Computed values

r2SCAN molecular dynamics gives the recoil ejection of SiF from the surface of α-cristobalite SiO2(101) with 4.9 F per nm² (kick 50° from the outward normal at a random open azimuth to the group SiF as a whole, which has 3 Si-O bonds to the surface and whose Si lies 1.45 Å below the highest atom, 1.63 nm² cell at 0 K, one trajectory after a recoil of 29.55 eV) a kinetic energy of the SiF along the normal (at 90.76 fs) of 1.44 eV.